Simulation summary

At the DFT (r2SCAN) level, Ba3CaPu2O9 (P-3m1) shows a me* of 28.00 m₀.
According to DFT (r2SCAN), K₃LiO₇P₂ (C222₁, no. 20) has a me* of 0.52 m₀.
According to DFT (r2SCAN), NaRb₇Si₈ (Pa-3, no. 205) has a me* of 1.30 m₀.
At the r2SCAN+rVV10 level, NH4GaF4 (I4/mcm) shows a me* of 0.52 m₀.
According to r2SCAN+rVV10, Tl2TbBiS4 (P2/m) has a me* of 0.26 m₀.
At the r2SCAN+U level, CeO₆SbTi (P312, no. 149) shows a me* of 1.20 m₀.
At the DFT (r2SCAN) level, Ca₆O₈Pu (Fm-3m, no. 225) shows a me* of 2.90 m₀.
At the r2SCAN+U level, TlAg2NiF8 (P2/m) shows a me* of 9.00 m₀.
At the r2SCAN+rVV10 level, yellow mercury(II) iodide (Cmc2₁, no. 36) shows a me* of 0.80 m₀. Measurements on HgI2 (phase not stated) find an electron mass of 0.39 m_e (along c, polaron mass, at 5 K or lower, cyclotron resonance).
At the r2SCAN+rVV10 level, Bi₂Cs₄NaRb (P-6m2, no. 187) shows a me* of 0.16 m₀.
At the DFT (r2SCAN) level, BiInMg₂O₆ (R3, no. 146) shows a me* of 0.37 m₀.
At the DFT (r2SCAN) level, KCu4AsS4 (P21) shows a me* of 1.20 m₀.
According to r2SCAN+rVV10, Cs₃H₈Rb₅ (R-3m, no. 166) has a me* of 0.51 m₀.
At the r2SCAN+rVV10 level, AuEuTe₃Y (Cmcm, no. 63) shows a me* of 0.55 m₀.
According to r2SCAN+rVV10, NbIrS4 (Pmn21) has a me* of 1.20 m₀.
At the r2SCAN+U level, wolframite-type manganese molybdate shows a me* of 2.80 m₀.
According to r2SCAN+rVV10, Ag2Bi2Al2S3Cl8 (P-62c) has a me* of 0.59 m₀.
At the r2SCAN+rVV10 level, FeGeOTe (Pbcm) shows a me* of 2.20 m₀.
According to r2SCAN+U+rVV10, Br₆FLi₄V (Cm, no. 8) has a me* of 26.00 m₀.
At the DFT (r2SCAN) level, Am₂NbO₆Sc (P2₁/c, no. 14) shows a me* of 1.20 m₀.
At the r2SCAN+rVV10 level, C7H5ClN4O (P21/c) shows a me* of 6.20 m₀.
At the DFT (r2SCAN) level, BaP₂Zn₂ (P-3m1, no. 164) shows a me* of 0.45 m₀.
According to DFT (r2SCAN), RbBiZnF6 (P-31c) has a me* of 1.20 m₀.
According to DFT (r2SCAN), ClO₃SeTm (Pnma, no. 62) has a me* of 3.80 m₀.
At the DFT (r2SCAN) level, Ra3IrO6 (C2/m) shows a me* of 1.80 m₀.
At the r2SCAN+U level, Mn₃Ni₂O₂₄P₆Sb (P1, no. 1) shows a me* of 2.80 m₀.
At the DFT (r2SCAN) level, DyYO2(CN2) (P3m1) shows a me* of 0.78 m₀.
According to r2SCAN+rVV10, CdCl₄In₂ (Pbam, no. 55) has a me* of 0.52 m₀.
At the DFT (r2SCAN) level, MgHgS2 (Pna21) shows a me* of 0.23 m₀.
At the r2SCAN+rVV10 level, Li2TiCl6 (R-3) shows a me* of 6.90 m₀.
According to r2SCAN+rVV10, C₃₀H₂₂N₂O₂S₄ (P-1, no. 2) has a me* of 21.00 m₀.
At the DFT (r2SCAN) level, CsCu₂H₃ (Cmcm, no. 63) shows a me* of 0.55 m₀.